Simulation summary

Compound	Symmetry	System	Functional	Mean nearest-neighbour distance [Å]	Separation of the film's two opposite outermost atomic planes [Å]	Minimum atomic pair distance r_min [Å]
InSe₂Ta(112̄0)	P6̄m2	10.2 Å thick	PBEsol	2.640	8.760	2.448
AlInPSb(112̄0)	R3m	10.5 Å thick	PBEsol	2.505	9.620	2.364